Simulation summary

r2SCAN meta-GGA predicts that rhombohedral CoSc<sub>2</sub>Zn<sub>3</sub> in R-3m has a plasma frequency of 4.37 eV, a v<sub>F</sub>,rms of 4.64 ×10⁵ m/s, a resistivity–mean free path product (ρλ) of 12.7 ×10⁻¹⁶ Ω m², a smallest principal plasma frequency of 3.69 eV, a Drude plasma energy (maximum over directions) of 4.67 eV and a resistivity × MFP along the best axis of 11.1 ×10⁻¹⁶ Ω m². r2SCAN meta-GGA gives CsRuIO6 in P312 a shortest I–O distance of 1.92 angstrom, a shortest Ru–O distance of 1.99 angstrom and a shortest Cs–O distance of 3.07 angstrom. r2SCAN meta-GGA gives monoclinic InSn<sub>3</sub>Sr<sub>3</sub> in C2/m a Fermi-level DOS projected onto Sr 4d orbitals (per eV per Sr atom) of 0.29, a Fermi-level DOS projected onto In 5s orbitals (per eV per In atom) of 0.064, a Fermi-level DOS projected onto In 5p orbitals (per eV per In atom) of 0.18, a Fermi-level DOS projected onto Sn 5s orbitals (per eV per Sn atom) of 0.024 and a Fermi-level DOS projected onto Sn 5p orbitals (per eV per Sn atom) of 0.21. r2SCAN+rVV10 predicts that W2MoSe4S2 in P3m1 has a density of 7.64 g/cm3. r2SCAN+rVV10 predicts that rhombohedral P<sub>3</sub>STe<sub>4</sub>Y<sub>8</sub> in R-3m has a modulus of rigidity of 50.9 GPa, a Young's modulus of elasticity of 126 GPa, a Poisson's coefficient ν of 0.23, a density of 5.49 g/cm3, a bulk modulus of elasticity of 78.7 GPa and an A^U of 0.83. r2SCAN meta-GGA predicts that tetragonal Ni<sub>2</sub>TaZn in P4/mmm has a V/N of 12.8 Å3/atom. r2SCAN meta-GGA predicts that monoclinic C<sub>3</sub>Ce<sub>2</sub>Mn<sub>2</sub> in C2/m has an electric field gradient V<sub>zz</sub> at Mn of -1.97 ×10²¹ V/m², a η<sub>Q</sub>(Mn) of 0.18, a Mn NQCC (absolute value) of 15.7 MHz and a frequency of the uppermost Mn NQR line of 4.68 MHz. r2SCAN meta-GGA predicts that tetragonal AlAu<sub>2</sub>Ta in P4mm has an electronic density of states N(E<sub>F</sub>) with SO coupling of 0.25 per eV per atom. r2SCAN meta-GGA predicts that C14 Laves phase Ni<sub>2</sub>U has a shortest Ni–Ni distance of 2.42 angstrom and a shortest U–Ni distance of 2.87 angstrom. r2SCAN+U gives trigonal BiNp<sub>2</sub>O<sub>9</sub>Tl<sub>3</sub> in P-3m1 a V/N of 16.3 Å3/atom. r2SCAN+rVV10 predicts that Ca3TeS2 in Immm has a hole effective mass along [100] of 0.22 m₀, a m*<sub>h</sub>,∥c of 1.1 m₀ and a hole effective mass along [010] of 1.3 m₀. r2SCAN meta-GGA predicts that tetragonal Mn<sub>5</sub>SiV<sub>4</sub> in P4/mmm has an on-site magnetic moment m_Si of -0.12 μ_B. r2SCAN meta-GGA gives tetragonal CrLa<sub>3</sub>N<sub>5</sub> in I4/mcm an effective mass of electrons in the (001) plane of 0.80 m₀ and an effective electron mass in the c direction of 2.8 m₀. r2SCAN meta-GGA predicts that cubic Ga<sub>6</sub>La<sub>2</sub>Mn in Fm-3m has a formation enthalpy of -0.63 eV atom⁻¹. r2SCAN meta-GGA gives monoclinic NNi<sub>2</sub>Y<sub>6</sub> in P2<sub>1</sub>/c a net magnetic moment μ of 0.00 μB per atom. r2SCAN+U gives monoclinic Co<sub>3</sub>LaO<sub>6</sub> in C2/m a hole effective mass at 7° from the a axis of 2.6 m₀, a hole effective mass along [010] of 2.9 m₀ and a m<sub>h</sub>* (7° from c*) of 3.5 m₀.